Calculated properties

crystal; symmetry; system; method; remark; result
ZrSi7C8; Pm; -; r2SCAN meta-GGA; -; "density 3.606 g/cm³; mean distance to the nearest neighbour 1.895 Å; lattice constant a 5.456 Å; lattice constant b 3.138 Å; lattice constant c 10.33 Å; β of the conventional cell 90.46 °"
beta′-AgZn; -; under uniaxial strain of +2.25% in the [110] direction, other dimensions fixed; DFT (PBEsol); doubtful: the k-mesh, or the interpolation on it, may be too coarse; "mean distance to the nearest neighbour 2.698 Å; shortest distance from Ag to its first shell of neighbours 2.698 Å; longest distance from Ag to its first shell of neighbours 2.738 Å"
Ti2PdCoSi4; Pm; -; DFT (PBEsol); -; volume 14.3 Å³ per atom
Sn2GeSi3As8; Pm; -; DFT (PBEsol); -; mean distance from the As site to its first shell of neighbours 2.450 Å
Sr2ZrRuO6; I4/m; -; DFT (PBE); -; net moment 0.20 μB per atom
Ti2TaNbRu4; P4/mmm; uniaxially strained by +2% along [110]; WC; doubtful; density of states within about 0.2 eV of the Fermi level 0.865 states/eV per atom
Al2AsSb; P-4m2; -; PBE+D3; -; mean electron mass 0.12 electron masses
V2AlC MAX phase; P6_3/mmc; under uniaxial strain of +3% in the [0001] direction, other dimensions fixed; DFT (PBE); -; density of states within about 0.2 eV of the Fermi level 0.584 states/eV per atom